Calculated properties

Task: estimate the DFT (PBEsol) result for AgCuBrI (P3m1, trigonal).
Answer: hole mass (harmonic mean over directions) 0.423 m_e

Task: estimate the hybrid DFT (HSE06) result for Pb2ZrSnO6 (Pmm2, orthorhombic) (+2% biaxial strain in the (001) plane) (remark: doubtful).
Answer: hole mass (harmonic mean over directions) 1.074 m_e